Q: What does LAK give for Zr substituting for Ta in Ta2NbCN2 (space group Amm2) (25% Zr)?
A: The density of states within about 0.4 eV of the Fermi level is 0.300 states/eV per atom.

Q: What does DFT-PBEsol give for silicon on the phosphorus site (Si_P) (next to 3 Al and 1 Ga) in ordered Ga0.5Al0.5P (space group #156) (1-in-18 replacement)?
A: The lattice constant a is 3.854 Å, the lattice constant c is 6.350 Å, the mean distance from the doped site to its 4 nearest neighbours is 2.393 Å and the change in volume per atom is 0.603 %.

Task: estimate the PET-OMat-S (machine-learned potential) result for the (010) face of manganese cobalt phosphide MnCoP (space group #62) (film 5.1 angstroms in thickness).
Answer: surface energy 2.08 J/m²

Task: estimate the DFT-PBE result for silver on the platinum site (Ag_Pt) in B19 TiPt (space group #51) (1-in-16 replacement).
Answer: lattice constant a 4.642 Å, lattice constant b 2.779 Å, lattice constant c 4.889 Å, mean distance from the doped site to its 12 nearest neighbours 2.855 Å and change in volume per atom 0.508 %